First-principles data

formula; case; theory; density of states within about 0.2 eV of the Fermi level [states/eV per atom]
MoGe2; (001) film, about 12 Å thick, with Si for the outermost Ge; LDA; 0.537